Simulation summary

La3Pt4Ga4 (space group C2/m) by HISS → density of states within about 0.4 eV of the Fermi energy 0.382 states/eV per atom